DFT results

DFT (r2SCAN) predicts that ZnMnCrO4 (space group C2/c) has a mean atomic volume of 10.4 Å^3/atom. DFT (r2SCAN) gives Li2InGaTe4 (space group I-4) a formation energy per atom of -0.76 eV per atom. DFT-PBE predicts that Ce2Si3 (space group Cmcm) has a largest atom-resolved magnetic moment of 0.68 μB, a J_s of 0.00 T, a modulus of the electron spin polarization P(E_F) of 0.0 % and a lowest energy among non-FM spin configurations, referenced to FM of -2 meV per magnetic atom. DFT-PBE predicts that ThCo4P3 (space group P4/mmm) (remark: metallic, and in good metals electrons carry most of the heat) has a Debye sound velocity of 3.11 km/s, a longitudinal sound velocity along the fastest direction of 6.14 km/s, a slowest speed of sound in any crystal direction of 2.49 km/s, a polycrystalline specific acoustic impedance ρv_L of 46.3 MRayl and a minimum lattice thermal conductivity at 300 K (Cahill model) of 0.95 W/(m K). DFT (r2SCAN) gives Re2Ni2Ir (space group Cmcm) a shear modulus G of 144 GPa and a modulus of elasticity in tension of 378 GPa. vdW-DF-cx predicts that LaOS (space group Cmce) has a net spin moment of 0.00 μ_B/atom. an optimally tuned hybrid (PBE-based, with a spin-orbit correction) gives RhNbO4 (space group I4_1md) a calculated E_g,dir − E_g,fund (OT hybrid functional) of 0.02 eV. hybrid DFT (HSE06) predicts that Sr2Pb (space group Fm-3m) has a calculated E_gap of 0.74 eV. hybrid DFT (HSE06) gives Hg3SnF6 (space group R-3) a calculated smallest valence-to-conduction band separation at the same k-point of 3.36 eV. DFT (r2SCAN) gives ReCoBe4 (space group F-43m) a formation energy per atom of -0.19 eV per atom. DFT-PBE gives Pt5Ga3 (space group Cmmm) a shear modulus G of 45 GPa and a modulus of elasticity in tension of 126 GPa. HSEsol gives CsCuMoSe4 (space group I-4) a calculated smallest valence-to-conduction band separation at the same k-point of 2.05 eV, a ρ of 5.09 g/cm³ and a signed distance to the hull of all other phases (positive above) of 59 meV atom⁻¹. Experimentally, FeWO4 (P2/c) has a formation enthalpy of -1155 kJ/mol (298 K). r2SCAN+U gives FeWO4 (space group Pc) a formation energy per atom of -1.98 eV per atom. DFT-PBE predicts that HoNbBS (space group P6_3mc) has a formation energy per atom of -0.92 eV per atom. DFT (r2SCAN) gives NaMn2ScO6 (space group Pmc2_1) a formation energy per atom of -2.46 eV per atom. HSE06+D3 predicts that AgAuS (space group Cmcm) has a calculated E_gap of 1.33 eV. DFT (r2SCAN) gives MnHfO3 (space group R32) a largest atom-resolved magnetic moment of 4.09 μB, a J_s of 0.00 T and a lowest energy among non-FM spin configurations, referenced to FM of -53 meV per magnetic atom. DFT (r2SCAN) predicts that Ba3GeSi2O9 (space group P1) has a shear modulus G of 29 GPa and a modulus of elasticity in tension of 76 GPa. hybrid DFT (HSE06) predicts that FrSrSb (space group P63/mmc) has a calculated E_gap of 0.94 eV. DFT (r2SCAN) gives Ba2RuO5 (space group P4/mmm) a largest atom-resolved magnetic moment of 0.91 μB, a J_s of 0.00 T, a modulus of the electron spin polarization P(E_F) of 0.0 % and a lowest energy among non-FM spin configurations, referenced to FM of -32 meV per magnetic atom. r2SCAN+rVV10 predicts that LiH6AsO6 (space group P3) has a ρ of 3.09 g/cm³, a signed distance to the hull of all other phases (positive above) of 18 meV atom⁻¹ and an E_coh of 3.86 eV per atom. DFT-PBEsol gives Ti3Ga4 (space group I4/mmm) a calculated E_gap of 0.00 eV. r2SCAN+rVV10 gives BaInSe2Br (space group C222_1) a net spin moment of 0.00 μ_B/atom. r2SCAN+D4 gives Hg3O2Cl2 (space group P21/c) a calculated smallest valence-to-conduction band separation at the same k-point of 0.57 eV.